Simulation summary

## CuNiV$_{2}$O$_{7}$ (P2$_{1}$/c)
r²SCAN results
cell volume per atom: 11.4 Å3/atom

## ZnSb2 (P41212)
r²SCAN results
cell volume per atom: 31.2 Å3/atom

## TiVSiO6 (P42nm)
r²SCAN+U results
cell volume per atom: 9.3 Å3/atom

## Be$_{3}$B$_{8}$O$_{6}$N$_{6}$ (Pmm2)
r²SCAN results
cell volume per atom: 8.4 Å3/atom